Simulation summary

compound; symmetry; method; remark; hole mass (harmonic mean over directions) [m_e]
BaCaOSe; #186; DFT (PBEsol); doubtful; 1.411